We ran HSE on Ag2ZnSnTe4 in I-4 and found that its theoretical lowest direct bandgap is 0.897 eV. We ran HISS on Zn6TiO8 in Fm-3m, #225 (under uniaxial strain of +1.5% in the [111] direction, other dimensions fixed) and found that its theoretical band gap is 4.2 eV. When ordered PbS0.25Se0.75 in P4/mmm, #123 is calculated with PET-OMat-S (machine-learned potential), the lowest zone-centre optic mode frequency (negative when imaginary) is -42.75 cm-1. When GaAl3P2Bi2 in R3m, #160 (ε_biax = +0.75% in the (0001) plane) is calculated with HSE, the theoretical band gap is 0.0 eV. We ran HSE12s+SOC on TaPd5 in Cmmm, #65 (ε_biax = +2.4% in the (010) plane) and found that its electronic density of states near the Fermi level (within about 0.2 eV) is 0.383 states/eV per atom, its E_strained − E_unstrained is 12.26 meV per atom and its direction-averaged in-plane stress σip (positive for tension) is 4.948 GPa. When ordered Zr0.5Hf0.5N in P-6m2, #187 is calculated with GGA-PBEsol (remark: doubtful), the average Fermi velocity is 4.832 10⁵ m/s. We ran r²SCAN on BeZnSe2 in Pmc21, #26 and found that its lowest zone-centre optic mode frequency (negative when imaginary) is 63.96 cm-1, its lattice thermal conductivity at 300 K, averaged over x, y and z is 18.43 W/m·K and its isotropic average of the lattice thermal conductivity tensor at 300 K in the absence of isotopic disorder is 19.97 W/m·K. We ran GGA-PBEsol on Ca2RuZnO6 in I4/m, #87 and found that its ΔEf is -1.9 eV atom⁻¹. When Sn6SiO8 in F-43m, #216 is calculated with GGA-PBEsol, the lowest zone-centre optic mode frequency (negative when imaginary) is -55.16 cm-1. We ran r²SCAN on Cu2CdSiS2Te2 in C2, #5 (+2% axial strain in the [001] direction) and found that its E_strained − E_unstrained is 1.413 meV per atom and its tension-positive uniaxial stress is 0.993 GPa. When tantalum disilicide (TaSi2) in Cmcm, #63 is calculated with OFR2, the electronic density of states near the Fermi level (within about 0.2 eV) is 0.391 states/eV per atom. We ran PET-OMAD-S (machine-learned potential) on LaRhAl4Si2 in P4/mmm, #123 and found that its compression modulus is 96 GPa.